Computed values

crystal	symmetry	functional	result
LiCuMgS2	Pccm, no. 49	r2SCAN meta-GGA	electron density of states mass 0.43 m_e; effective density of conduction states at 300 K 7.1e+18 per cm³; distance to the next conduction band 0.10 eV; hole mass 1.5 m_e; hole density of states mass 2.6 m_e; effective density of valence states at 300 K 1e+20 per cm³
CsBa2BiO5	Immm, no. 71	r2SCAN meta-GGA	electron density of states mass 0.86 m_e; effective density of conduction states at 300 K 2e+19 per cm³; distance to the next conduction band 2.82 eV; hole mass 3.1 m_e; hole density of states mass 6.4 m_e; effective density of valence states at 300 K 4.1e+20 per cm³
TbNiNpO6	P-31c, no. 163	r²SCAN+U	electron density of states mass 43 m_e; effective density of conduction states at 300 K 7.1e+21 per cm³; distance to the next conduction band of its spin 0.02 eV; hole mass 14 m_e; hole density of states mass 18 m_e; effective density of valence states at 300 K 1.9e+21 per cm³
Ge2Sb2Se5	P-3m1, no. 164	r²SCAN+rVV10	electron density of states mass 0.21 m_e; effective density of conduction states at 300 K 2.4e+18 per cm³; distance to the next conduction band 0.41 eV; hole mass 0.21 m_e; hole density of states mass 0.21 m_e; effective density of valence states at 300 K 2.4e+18 per cm³
Tl3La2PuS6	C2/m, no. 12	r²SCAN+rVV10	electron density of states mass 14 m_e; effective density of conduction states at 300 K 1.3e+21 per cm³; distance to the next conduction band of its spin 0.06 eV; hole density of states mass 20 m_e; effective density of valence states at 300 K 2.3e+21 per cm³; distance to the next valence band of its spin 0.13 eV
C9H18N2O2	P-1	r²SCAN+rVV10	electron density of states mass 3.5 m_e; effective density of conduction states at 300 K 1.6e+20 per cm³; distance to the next conduction band 0.36 eV; hole mass 15 m_e; hole density of states mass 9.1 m_e; effective density of valence states at 300 K 6.9e+20 per cm³
CaYbBr4	Cmmm, no. 65	r²SCAN+rVV10	electron density of states mass 0.64 m_e; effective density of conduction states at 300 K 1.3e+19 per cm³; distance to the next conduction band 0.18 eV; distance to the next valence band 0.00 eV
PbGe2I6	R-3m, no. 166	r²SCAN+rVV10	electron density of states mass 0.56 m_e; effective density of conduction states at 300 K 1e+19 per cm³; distance to the next conduction band 0.09 eV; hole mass 2.1 m_e; hole density of states mass 3.1 m_e; effective density of valence states at 300 K 1.3e+20 per cm³
Zn2MnNpO6	R-3, no. 148	r²SCAN+U	electron density of states mass 2.1 m_e; effective density of conduction states at 300 K 7.8e+19 per cm³; distance to the next conduction band of its spin 0.32 eV; distance to the conduction bottom of the other spin 0.53 eV; hole mass 1.3 m_e; hole density of states mass 1.8 m_e
SmN	Fm-3m	r2SCAN meta-GGA	electron density of states mass 0.44 m_e; effective density of conduction states at 300 K 7.3e+18 per cm³; hole mass 0.44 m_e; hole density of states mass 1.2 m_e; effective density of valence states at 300 K 3.3e+19 per cm³; distance to the next valence band 0.00 eV
Ac2MnPuS6	R-3, no. 148	r2SCAN meta-GGA	electron density of states mass 5.7 m_e; effective density of conduction states at 300 K 3.4e+20 per cm³; distance to the next conduction band of its spin 0.06 eV; distance to the conduction bottom of the other spin 1.28 eV; hole mass 2.5 m_e; hole density of states mass 2.5 m_e
Li2CeSc2Se6	C2/m, no. 12	r2SCAN meta-GGA	electron density of states mass 37 m_e; effective density of conduction states at 300 K 5.6e+21 per cm³; distance to the next conduction band 0.14 eV; hole mass 1.2 m_e; hole density of states mass 3.4 m_e; effective density of valence states at 300 K 1.6e+20 per cm³
K2NaIrF6	I4/m, no. 87	r2SCAN meta-GGA	electron density of states mass 2.7 m_e; effective density of conduction states at 300 K 1.1e+20 per cm³; distance to the next conduction band 0.34 eV; hole mass 14 m_e; hole density of states mass 31 m_e; effective density of valence states at 300 K 4.2e+21 per cm³
Na3LaEr2S6	C2/m, no. 12	r2SCAN meta-GGA	electron density of states mass 1.4 m_e; effective density of conduction states at 300 K 4.2e+19 per cm³; distance to the next conduction band 0.34 eV; hole mass 1.5 m_e; hole density of states mass 3.9 m_e; effective density of valence states at 300 K 1.9e+20 per cm³
C22H24N4O10	P-1, no. 2	r²SCAN+rVV10	electron density of states mass 3.0 m_e; effective density of conduction states at 300 K 1.3e+20 per cm³; distance to the next conduction band 0.85 eV; hole mass 18 m_e; hole density of states mass 15 m_e; effective density of valence states at 300 K 1.5e+21 per cm³
CsNa2LiCl4	Cmcm, no. 63	r²SCAN+rVV10	electron density of states mass 0.43 m_e; effective density of conduction states at 300 K 7.1e+18 per cm³; distance to the next conduction band 0.73 eV; hole mass 3.2 m_e; hole density of states mass 3.2 m_e; effective density of valence states at 300 K 1.4e+20 per cm³